First-principles data

Na2Al4O7 (P-1) by DFT-PBEsol (remark: without LO-TO splitting) → highest zone-center phonon 960 cm⁻¹
Mg3H2O2 (R-3m) by r2SCAN+rVV10 → bulk modulus 55 GPa
BiTiWO6 (F-43m) by DFT-r2SCAN → width of the clear window above the lowest plasmon 1.67 eV, width of the hyperbolic range of photon energy 0.00 eV, chroma C* 24, lightness L* 33, redness a* -6, yellowness b* -23
InAsSe (Pnma) by r2SCAN+rVV10 → magnetic moment 0.00 μB per atom
YCo3O6 (C2/c) by Boltzmann equation in the hybrid HSE06 → ratio of the lattice thermal conductivity in HSE06 at 300 K in the best direction to that in the worst 3.2, lattice thermal conductivity in HSE06 at 300 K in the worst direction 12.92 W/(m K), mean width of the phonons, as a share of their frequency, in HSE06 at 300 K 0.5 %, mean lattice thermal conductivity at 300 K by the Boltzmann equation in HSE06 31.09 W/(m K)
NdRuO3 (Pnma) by DFT-r2SCAN → density 7.97 g/cm³, energy above competing phases 49 meV/atom
lithium nickel oxide (LiNiO2) (C2/m) by r2SCAN+U → shear modulus 86 GPa, Young's modulus 213 GPa
ordered Hg0.5Cd0.5AsP (C2) by Meep, on r2SCAN+rVV10 with the gap of HSE06 → wire-grid extinction ratio at 365 nm 51.7 dB, wire-grid transmittance at 365 nm 59 %
ZnReO3 (R32) by DFT-r2SCAN → largest atomic moment 1.09 μB, magnetisation 0.00 T, lead of parallel spins over the best other order -105 meV per magnetic atom
LaNF2 (Immm) by r2SCANh → formation energy -3.08 eV per atom
CaNbPd6 (Fm-3m) by DFT-r2SCAN → magnetic moment 0.00 μB per atom
CoFeAu2O4 (R-3m) by r2SCAN+U → density 10.17 g/cm³, energy above competing phases 29 meV/atom
Y7O6F9 (Pc) by DFT-r2SCAN → density 5.08 g/cm³, energy above competing phases 12 meV/atom, cohesive energy 6.68 eV/atom
PbSn2O6 (P42/mnm) by DD-RSH-CAM with spin-orbit coupling → theoretical band gap 2.69 eV
Pd6SiSb2 (P-62m) by DFT-r2SCAN → magnetic moment 0.00 μB per atom
Li2AlNb2VO10 (I4/m) by DFT-r2SCAN → magnetic moment 0.00 μB per atom
NiHf3S6 (R-3) by DFT-r2SCAN → formation energy -1.56 eV per atom
LiNi4O5 (I4/m) by DFT-r2SCAN → volume 8.7 Å³ per atom
GaSiSe (R-3m) by HSE06 with spin-orbit coupling where it matters, at 300 K → density-of-states mass of the electrons in HSE06 0.16 mₑ
Co3BeSi4 (R3) by DFT-r2SCAN → density 5.84 g/cm³, cohesive energy 4.81 eV/atom, states at Fermi level 0.332 per eV per atom
lutetium scandate (LuScO3) (R-3) by DFT-r2SCAN → volume 12.6 Å³ per atom
ScZr2N3F2 (Cmcm) by DFT-r2SCAN → theoretical band gap 1.97 eV
LaCuO3 (R-3c), (12-32) surface by DFT-r2SCAN → surface energy 1.39 J/m²
corundum (alumina) by DFT-r2SCAN → lattice thermal conductivity in its best direction at 300 K by the Boltzmann equation in r2SCAN 38.19 W/(m K), ratio of the lattice thermal conductivity to the linear expansion at 300 K in r2SCAN 6.40 MW/m
AgGaTe2 (I-42d), temperature: 300 by DFT-PBEsol → lattice thermal conductivity in its best direction at 300 K by the Boltzmann equation in PBEsol 2.47 W/(m K), mean lattice thermal conductivity with one isotope of each element at 300 K by the Boltzmann equation in PBEsol 2.48 W/(m K), share of the heat-carrying phonons' scattering that is by four-phonon collisions at 300 K by the Boltzmann equation in PBEsol 24.8 %, free path beyond which half of the heat is carried at 300 K by the Boltzmann equation in PBEsol 105.5 nm, lattice thermal conductivity along a at 300 K by the Boltzmann equation in PBEsol 2.46 W/(m K), lattice thermal conductivity along b at 300 K by the Boltzmann equation in PBEsol 2.46 W/(m K); vs experiment: thermal conductivity 1 W/(m K) (chalcopyrite, 300 K)
Na2LiTaNb2O6 (11-20) (R3m) by DFT-r2SCAN → ionization energy 2.66 eV
Ba3Gd4O9 (R32), (01-15) surface by DFT-r2SCAN → surface energy 0.95 J/m²
MgNi3Ge2 (P6mm) by DFT-PBEsol → bulk modulus 123 GPa
BaCdO2 (011) (Pnma) by DFT-r2SCAN → surface energy 0.86 J/m²
ScTi2Co2Sb3 (Pmn21), temperature: 600, bands: hse06, doping: 21 by Boltzmann transport in two models of scattering (r2SCAN's bands fitted to HSE06's, with spin-orbit coupling) → two-signed Seebeck coefficient at 600 K 0.0 μV/K
Ca2LaInTe4 (I4/mmm) by DFT-r2SCAN → bulk modulus 38 GPa
K6NaCaSc(CN2)6 (P2/m) by DFT-r2SCAN → density 2.33 g/cm³, energy above competing phases 7 meV/atom, cohesive energy 5.02 eV/atom